Simulation summary

Crystal, System, Theory, Remark, "Initial-state C 1s core-level shift (CLS) in binding energy vs. pristine bulk, mean over 3 atoms 2.3 Å from the defect centre [eV]", "Initial-state Si 2p core-level shift (CLS) in binding energy vs. pristine bulk, mean over 3 atoms 2.9 Å from the defect centre [eV]", "Initial-state C 1s core-level shift (CLS) in binding energy vs. pristine bulk, mean over 4 atoms 3.4 Å from the defect centre [eV]", "Initial-state chemical shift of the carbon 1s binding energy for one atom 3.5 Å from the centre of the defect, referenced to the perfect lattice [eV]", "Initial-state Si 2p core-level shift (CLS) in binding energy vs. pristine bulk, mean over 3 atoms 3.6 Å from the defect centre [eV]", "Initial-state C 1s core-level shift (CLS) in binding energy vs. pristine bulk, mean over 2 atoms 4.3 Å from the defect centre [eV]"
4H-SiC, "titanium–phosphorus complex (Ti_{Si}–P_{C}), 4H polytype, +1 charge state, at the C site with 4 Si neighbors at 1.89 Å and the Si site with 4 C neighbors at 1.88–1.89 Å", DFT-r2SCAN, such values missed their lab check, 0.04, 0.33, 0.36, 1.37, 0.49, 0.42